CsRbSiTe3 (C2/m, no. 12) | HSE06 | computed energy band gap: 1.72 eV
ThOs2P2 (Pnma, no. 62), elements: metals | r2SCAN (remark: another defect is cheaper) | ΔE for the lowest-energy site swap of two unlike atoms: 7.19 eV
ScTa2S4 (P21/m, no. 11) | r2SCAN | ρ_calc: 6.26 g/cm³ | formation energy ΔEcp relative to the most competing phases: 105 meV per atom | cohesive energy Ec: 6.01 eV/atom | DOS at EF: 0.19 per eV per atom
Ca3MgO4 (Pm-3m, no. 221) | HSE06 | computed energy band gap: 5.02 eV